Computed values

r2SCAN with HSE06 band edges run on ScGa3N4 (Cm), Zr on Sc's site, in the growth that favours it most finished: formation energy (charge +1, Fermi level at VBM) = -2.03 eV, formation energy (charge 0, Fermi level at VBM) = 1.33 eV
r²SCAN run on ternary skutterudite Rh₂Ge₃Se₃ (11-20) surface (R-3), outermost layer half a plane of Rh₄Ge₂Se₂, subsurface Ge₂Se₂ finished: out-of-plane displacement of outer germanium atoms (positive away from the slab centre) = -0.34 angstrom, out-of-plane displacement of outer rhodium atoms (positive away from the slab centre) = -0.20 angstrom, out-of-plane displacement of outer selenium atoms (positive away from the slab centre) = 0.01 angstrom
HSE06 run on SrZnAsF (P4/nmm), As on F's site finished: charge-state transition level (2+/1+) referenced to the VBM = 0.55 eV, charge-state transition level (2+/1+) under the CBM = 0.95 eV, charge-state transition level (1+/0) referenced to the VBM = 0.59 eV, charge-state transition level (1+/0) under the CBM = 0.91 eV, charge-state transition level (0/1-) referenced to the VBM = 1.47 eV, charge-state transition level (0/1-) under the CBM = 0.03 eV
HSE06 run on ThSe2 (Pnma), (001) surface, ending in Se over Th, from the bulk band edges finished: CBM depth below vacuum = 3.77 eV